Calculated properties

(100)-oriented Cd₂HgS₃ surface (Cmc2₁, #36), 18.6 Å film by hybrid DFT (HSE06) => conduction band minimum below the vacuum level 4.4 eV
bixbyite In2O3 (Ia-3), Ni substituting for In (site 1 of 2), 1 in 16 by hybrid DFT (HSE06) => calculated HOMO-LUMO gap 1.142 eV, net magnetic moment of the simulation cell (spin only) 1 μB, largest on-site spin moment 1.134 μB
TaSn2PtSe8 (Pm), sheet, 1 layer by r²SCAN+D3(BJ) => ΔE_f -0.4 eV atom⁻¹
In3Al2N3P2 (Cm), (010) surface, 5.4 Å film by DFT-PBEsol => surface energy per unit area 1.1 J/m^2
UV2O6 (P-31m), (11-20) surface, 7.4 Å film by hybrid DFT (HSE06) => largest on-site spin moment 1.418 μB
AuC₈Si₇ (Cm, #8), close pair by DFT-PBEsol => defect pairing energy (negative when pairing is favourable) -1.534 eV
Co4NiAl5 (P4/mmm), (110) surface, 4.0 Å film by SG4 => electron work function 4.8 eV
Ta2Ni2GeSi (Pmc21), (010) surface, 14.1 Å film by hybrid DFT (HSE06) => electron work function 4.3 eV
In3GaBi4 (P-43m), Al substituting for Ga, 1 in 4 by hybrid DFT (HSE06) => mean density of states in a window of roughly ±0.4 eV centred on E_F 0.339 states/eV per atom
CoPtPdNi (I-4m2) by DFT-PBEsol => mean density of states in a window of roughly ±0.4 eV centred on E_F 1.331 states/eV per atom, near-E_F spin polarization -49.11 %, largest on-site spin moment 1.933 μB
(010)-oriented Fe₄NiPd₃ surface (C2/m, #12), 4.1 Å film by hybrid DFT (HSE06) (remark: doubtful) => electron work function 4.2 eV
Al₂P₂Sr (P6₃/mmc, #194), neutral Al_P, 40-atom cell by hybrid DFT (HSE06) (remark: doubtful: the moment doesn't fit the electron count, so bands are partly filled on this k-mesh) => calculated HOMO-LUMO gap 0.000 eV, net magnetic moment of the simulation cell (spin only) 1 μB, largest on-site spin moment 0.062 μB
BiCaO₃ (P2₁/c, #14) by hybrid DFT (HSE06) => mean atomic volume 14 Å^3/atom
CaPdAs (Amm2) by DFT (r2SCAN) => mean density of states in a window of roughly ±0.4 eV centred on E_F 0.432 states/eV per atom
GeHfO₆Zn₂ (R3, #146) by DFT (LDA) => electron band mass 0.32 m0
(100)-oriented FeSi₂Ti₂ surface (P4/mbm, #127), 9.0 Å film by DFT-PBEsol => surface energy per unit area 2.6 J/m^2
(110)-oriented Ga₂SSi surface (I-42d, #122), 11.7 Å film by hybrid DFT (HSE06) => average nearest-neighbour interatomic distance 2.381 Å, slab thickness d between the centres of the outermost atoms 10.78 Å, separation of the closest pair of atoms 2.345 Å
ordered W₁.₅Mo₀.₅C (P2/m, #10), neutral V_C (site 3 of 4), 36-atom cell by DFT (r2SCAN) => average outward displacement of the defect's nearest neighbors -0.056 Å, largest atomic shift in the host crystal 0.072 Å
GeIn₂MgN₄ (I-42m, #121), Sb_Mg, 1 in 4 by DFT-PBEsol => substitution energy 4.5 eV
Ag₅Pt₄ (I4/mmm, #139), neutral Ag_Pt, 27-atom cell, Ag-rich by PET-MAD-S 1.6 (machine-learned potential) => formation energy 0.0 eV
Mo₆NiPt (P4/mmm, #123), Mo-site vanadium (next to 8 Mo and 4 Ni), 1 in 24 by MACE-MPA-0 (machine-learned potential) => substitution energy -0.2 eV
(001)-oriented AgCaLaSe₃ surface (P2₁/m, #11), 17.9 Å film by DFT (LDA) => calculated lowest direct bandgap 0.806 eV
ZnIn2GeN4 (Fmm2) by TPSSh => median optical transition energy 6.608 eV
Co₃V (Pm-3m, #221) by DFT (LDA) => mean density of states in a window of roughly ±0.4 eV centred on E_F 1.059 states/eV per atom